DFT results

According to r2SCAN, CoRhSb2 in Pmma has an average net Bader charge per Co atom of -0.10 e, an average net Bader charge per Rh atom of -0.51 e and an average net Bader charge per Sb atom of 0.30 e.